Calculated properties

Q: What does r²SCAN+rVV10 give for La2FeCoO6 (R-3)?
A: The largest single-site spin moment (m_max) is 3.870 μB.

Q: What does GGA-PBEsol give for a neutral Te-on-Se antisite (3-fold site) in Ge8SSe2Te5 (Pm) (32-atom cell)?
A: The calculated largest gap near E_F is 0.366 eV and the calculated energy of the lowest unoccupied state relative to the highest occupied state is 0.366 eV.

Q: What does vdW-DF3-opt1 give for rhombohedral Sc₈Si₄Te₃Se (#166) (remark: doubtful: it includes the strain energy of another functional's geometry)?
A: The E_f is -1.04 eV per atom.

Task: estimate the PBEsol+U result for tetragonal RbKTlFeO₄ (#82) (remark: not the ground state).
Answer: calculated VBM–CBM gap 0.57 eV